First-principles data

Re2VO9 (No. 36) by r²SCAN+U+rVV10 -> elastic constant (C44) 22.4 GPa, elastic constant (C55) 25.8 GPa, elastic constant (C66) 29.7 GPa
Cr2Ti3SbP6O24 (No. 1) by r²SCAN+U -> elastic constant (C24) -0.1 GPa, elastic constant (C25) 2.8 GPa, elastic constant (C26) -18.0 GPa, elastic constant (C34) -12.8 GPa, elastic constant (C35) -11.2 GPa, elastic constant (C36) -0.5 GPa
BaMo(BO3)2 (P-1) by r²SCAN+U -> elastic constant (C11) 262 GPa, elastic constant (C12) 79.1 GPa, elastic constant (C13) 79.6 GPa, elastic constant (C22) 236 GPa, elastic constant (C23) 79.2 GPa, elastic constant (C33) 88.2 GPa
Ga4BaTe7 (No. 31) by r²SCAN+rVV10 -> elastic constant (C11) 50.0 GPa, elastic constant (C12) 16.3 GPa, elastic constant (C13) 9.5 GPa, elastic constant (C22) 51.1 GPa, elastic constant (C23) 6.6 GPa, elastic constant (C33) 49.6 GPa
Ir4Sc3Y (No. 123) by DFT (r2SCAN) -> elastic constant (C11) 248 GPa, elastic constant (C12) 103 GPa, elastic constant (C13) 151 GPa, elastic constant (C33) 205 GPa, elastic constant (C44) 77.0 GPa, elastic constant (C66) 74.1 GPa
Ag2Pt7Y3 (No. 166) by DFT (r2SCAN) -> elastic constant (C11) 256 GPa, elastic constant (C12) 135 GPa, elastic constant (C13) 108 GPa, elastic constant (C33) 272 GPa, elastic constant (C44) 33.5 GPa, elastic constant (C14) 12.7 GPa
Sc4SeS4 (No. 12) by DFT (r2SCAN) -> elastic constant (C46) -9.9 GPa
C16H14O6Zn (No. 4) by r²SCAN+rVV10 -> elastic constant (C44) 7.0 GPa, elastic constant (C55) 14.3 GPa, elastic constant (C66) 12.3 GPa, elastic constant (C15) -1.7 GPa, elastic constant (C25) -3.9 GPa, elastic constant (C35) 22.3 GPa
PdCa3 (No. 63) by DFT (r2SCAN) -> elastic constant (C44) 11.1 GPa, elastic constant (C55) 19.3 GPa, elastic constant (C66) 15.5 GPa
BiAgTi4 (No. 65) by DFT (r2SCAN) -> elastic constant (C44) 90.6 GPa, elastic constant (C55) 12.5 GPa, elastic constant (C66) 81.1 GPa
Ca3HfPt4 (P4/mmm) by DFT (r2SCAN) -> elastic constant (C11) 123 GPa, elastic constant (C12) 89.6 GPa, elastic constant (C13) 66.2 GPa, elastic constant (C33) 136 GPa, elastic constant (C44) 39.2 GPa, elastic constant (C66) 44.5 GPa
MgMn3TiO8 (C2/m) by r²SCAN+U -> elastic constant (C44) 24.5 GPa, elastic constant (C55) 32.3 GPa, elastic constant (C66) 107 GPa, elastic constant (C15) 0.6 GPa, elastic constant (C25) 1.9 GPa, elastic constant (C35) 2.2 GPa